First-principles data

- hexagonal La2O3 in P-3m1, trigonal, Mn_La defect, charge 0, spin 2, about C1 symmetry, nucleus: O with 1 Mn at 1.93 Å and 4 La at 2.72 to 2.89 Å, 1.93 Å from the atom with the most spin: r²SCAN on HSE06 geometries (remark: in a test radical the isotropic part was over 25% off the all-electron value) isotropic ¹⁷O hyperfine coupling a -2.42 MHz, axial ¹⁷O hyperfine coupling b (A∥ = a + 2b) 3.06 MHz
- dissociation of surface-bound cyclo[C(CH)CCHCHCH] into cyclo[C(CH)CCCHCH]* and H* on Ni2Al3(10-11) terminated by Al: rev-vdW-DF2 (remark: this method missed its lab check) activation barrier from the adsorbed reactant 1.27 eV
- amorphous In-Ga-Zn oxide (In:Ga:Zn = 3:1:1), O atom (bonded to 3 In; 3.98 Å from the defect) at an O vacancy (charge 0; the missing O was bonded to 2 In and 2 Zn; nearest metals Zn at 1.5 Å, In at 1.9 Å, In at 2.3 Å, Zn at 2.3 Å and Zn at 3.5 Å): r2SCAN (remark: not checked against measurements; a learned potential made the glass; it may ionize in a larger cell; with the core hole its sign may differ) initial-state O 1s binding-energy shift (relative to its element's mean in the defect-free film) -0.14 eV, initial-state O 1s binding-energy shift (relative to the same atom without the defect) 0.05 eV
- inward-diffusion transition state of O at the Si-terminated tetragonal MoSi2(112) surface, adsorbed oxygen at 9.7 atoms per nm² (8 per cell), only the most loosely bound atom going subsurface, between its most favorable sites on the surface and at most 2.15 Å below it: rev-vdW-DF2 (remark: the layer reconstructs the surface, and other reconstructions may be lower) largest displacement of a host atom (in the cell, from all its O atoms together) 1.82 Å, strain energy of the host lattice (in the cell, from all its O atoms together) 5.39 eV